Formula	Functional	Remark	Result
MgS–ZnSe0.8125Te0.1875 heterointerface, (001) orientation, at the in-plane lattice constant of GaAs	HSE06 + SOC	-	conduction band lineup (ZnSe0.8125Te0.1875 measured from MgS) -0.484 eV; valence band lineup (MgS measured from ZnSe0.8125Te0.1875) -2.044 eV; calculated band gap E_g of MgS 4.534 eV; calculated band gap E_g of ZnSe0.8125Te0.1875 2.006 eV
crystalline TaTiC2 gate electrode on amorphous HfO2	DFT (r2SCAN)	a learned potential made the glass	electrode work function (WF) after interface cleavage 3.504 eV; unrelaxed work of separation 1.788 J/m²
AlGaN2(10-10)/Ni5Ga3 interface	r2SCAN with HSE06 band edges	this method failed its lab check	Schottky barrier to the conduction band 1.88 eV; Schottky barrier to the valence band 2.30 eV
Si–Si0.6875Ge0.3125 heterointerface, (001) orientation, at the in-plane lattice constant of Si	HSE06 + SOC	-	conduction band lineup (Si0.6875Ge0.3125 measured from Si) 0.099 eV; valence band lineup (Si measured from Si0.6875Ge0.3125) -0.326 eV; calculated band gap E_g of Si 1.123 eV; calculated band gap E_g of Si0.6875Ge0.3125 0.896 eV
Cmcm ZrTe5(010) on Im-3m Fe(111)	r2SCAN+rVV10	-	ideal work of separation 1.86 J/m²; minimum interfacial distance 2.53 Å; contact potential difference Φ(ZrTe5) − Φ(Fe) 0.75 eV
Pm-3m MgAg(110) on Pm-3m SrTiO3(110)	r2SCAN+rVV10 with HSE06 band edges	this method failed a lab check: a barrier's change between two metals on one substrate	Schottky barrier to the conduction band 0.07 eV; Schottky barrier to the valence band 3.26 eV
V2AlC(0001) [P6_3/mmc] deposited on YF3(010) [Pnma]	r2SCAN+rVV10	this method failed a lab check: work of separation	ideal work of separation 0.84 J/m²
GaSb(110)/ScCo interface	DFT (r2SCAN)	-	interface energy 0.25 J/m²
Ag(110) [Fm-3m] deposited on NdScO3(001) [Pnma]	r2SCAN+rVV10	this method failed a lab check: work of separation	ideal work of separation 0.99 J/m²
Ba2ZnBi2(010) [Ibam] deposited on HfO2(001) [P4_2/nmc]	r2SCAN+rVV10	-	ideal work of separation 0.88 J/m²; minimum interfacial distance 2.78 Å; interface dipole -1.47 eV
CuNbO3(110) [C2/m]/Rb2S5(001) [P2_12_12_1] heterostructure	r2SCAN+rVV10 with HSE06 band edges	-	valence band lineup (CuNbO3 measured from Rb2S5) -0.20 eV; conduction band lineup (CuNbO3 measured from Rb2S5) -0.71 eV
Cu3AsS4(010) [Pmn2_1] deposited on Si3N4(10-10) [P6_3/m]	r2SCAN+rVV10	-	ideal work of separation 1.36 J/m²; minimum interfacial distance 1.70 Å; interface dipole -0.51 eV
AlN(0001)/Ni2Ga3 interface	DFT (r2SCAN)	-	interface energy 2.31 J/m²
SnF3(111) [Fm-3m]/CaSnO3(01-12) [R-3] heterostructure	r2SCAN+rVV10 with HSE06 band edges	-	valence band lineup (SnF3 measured from CaSnO3) 0.79 eV; conduction band lineup (SnF3 measured from CaSnO3) -0.05 eV
crystalline Lu3Mg gate electrode on amorphous HfSiO4	DFT (r2SCAN)	a learned potential made the glass	electrode work function (WF) after interface cleavage 3.202 eV; unrelaxed work of separation 3.355 J/m²
SrHfO3–KNbO3 heterointerface, (001) orientation, at the in-plane lattice constant of NdScO3	a dielectric-dependent hybrid + SOC	this method failed a lab check: barrier for electrons	conduction band lineup (KNbO3 measured from SrHfO3) -2.961 eV
amorphous Ge0.9Al0.1O1.95/InAs	r2SCAN with hybrid band edges	a learned potential made the glass; this method failed its lab check	conduction band offset (Ge0.9Al0.1O1.95 relative to InAs) 2.31 eV; valence band offset (hole barrier) 4.208 eV
crystalline PdRe gate electrode on amorphous ZrO2, with 2 O/nm² at the interface	DFT (r2SCAN)	a learned potential made the glass; this method failed its lab check	effective metal work function 4.618 eV
Ni3N(0001) [P6_322] deposited on KMgF3(100) [Pm-3m]	r2SCAN+rVV10	-	minimum interfacial distance 2.14 Å; interface dipole 1.30 eV
RhAs on AlGaN2(0001)	r2SCAN with HSE06 band edges	this method failed its lab check	Schottky barrier to the conduction band 2.05 eV; Schottky barrier to the valence band 2.13 eV
O-terminated diamond(100)/GdSi interface	DFT (r2SCAN)	-	interface energy -3.61 J/m²
AuSn(10-10) [P6_3/mmc]/Sr2ZnN2(110) [I4/mmm] Schottky contact	r2SCAN+rVV10 with HSE06 band edges	this method failed a lab check: a barrier's change between two metals on one substrate	Schottky barrier to the conduction band 0.38 eV; Schottky barrier to the valence band 1.24 eV
SrMg2As2(10-11) [P-3m1] deposited on CdS(10-10) [P6_3mc]	r2SCAN+rVV10	-	ideal work of separation 0.71 J/m²; minimum interfacial distance 2.47 Å; interface dipole -1.63 eV
InAlAs2(001)/Pd2Ge interface	r2SCAN with HSE06 band edges	this method failed a lab check: a barrier's change between two contacts on one III–V crystal; this method failed a lab check: a barrier's change between two nitrides or other such compounds on Si or Ge	Schottky barrier to the conduction band 0.72 eV; Schottky barrier to the valence band 0.64 eV
amorphous Al0.7P0.3O1.8/GaN	dielectric-dependent PBE0	a learned potential made the glass	calculated band-gap energy of the gate insulator 8.593 eV
I4/mcm AgAuF4(100) on Cmcm Ta3N5(110)	r2SCAN+rVV10	-	ideal work of separation 1.04 J/m²; minimum interfacial distance 1.96 Å; interface dipole 1.20 eV
Pbca HfO2(010) on Im-3m Ta(100)	r2SCAN+rVV10	an idealized interface; this method failed its lab check	frozen-ion inverse interfacial capacitance -2.6 m²/F; ΔEOT (frozen ions) -0.9 Å
SrZn2As2(10-11) [P-3m1] deposited on SrAs(10-10) [P-62m]	r2SCAN+rVV10	-	ideal work of separation 1.05 J/m²; minimum interfacial distance 3.00 Å; interface dipole 0.58 eV
GaP(110)/PtSi interface	DFT (r2SCAN)	-	interface energy 0.71 J/m²
AlP(001)/NiGe interface	r2SCAN with HSE06 band edges	this method failed a lab check: a barrier's change between two contacts on one III–V crystal; this method failed a lab check: a barrier's change between two nitrides or other such compounds on Si or Ge	Schottky barrier to the conduction band 0.78 eV; Schottky barrier to the valence band 1.48 eV
Fm-3m LaN(100) on P-4m2 Ga2AsP(100) [zincblende (110)]	r2SCAN+rVV10	-	ideal work of separation 1.04 J/m²; minimum interfacial distance 1.96 Å; interface dipole -2.37 eV
AlGaN2(10-10)/WP2 interface	DFT (r2SCAN)	-	interface energy 1.69 J/m²